Computed values

## Cu2CdI3Br (Cm)
r²SCAN+rVV10 results
average Bader volume of Cu: 16.6 Å^3
average Bader volume of Cd: 22.2 Å^3
average Bader volume of I: 42.0 Å^3
average Bader volume of Br: 34.9 Å^3

## SrCaSn(PO4)2 (P21/m)
r²SCAN results
average Bader volume of Sr: 16.8 Å^3
average Bader volume of Ca: 12.9 Å^3
average Bader volume of Sn: 27.6 Å^3
average Bader volume of P: 2.7 Å^3
average Bader volume of O: 15.6 Å^3

## C6H5F (P43212)
r²SCAN+rVV10 results
average Bader volume of C: 11.0 Å^3
average Bader volume of H: 6.4 Å^3
average Bader volume of F: 15.6 Å^3

## MgCoAs (Pnma)
r²SCAN results
average Bader volume of Mg: 5.7 Å^3
average Bader volume of Co: 14.6 Å^3
average Bader volume of As: 23.7 Å^3